Formula; Space group; Method; Result
Ho₃Hg; Pmc2₁, orthorhombic; r2SCAN; "crystallographic density D_x 10.29 g/cm^3; DOS at the Fermi level 0.86 per eV per atom"
Hf₈Rh₅B₆; Pm3̄m, cubic; r2SCAN; "crystallographic density D_x 11.90 g/cm^3; energy relative to competing phases 774 meV/atom; cohesive energy (E_coh) 6.30 eV atom⁻¹; DOS at the Fermi level 0.92 per eV per atom"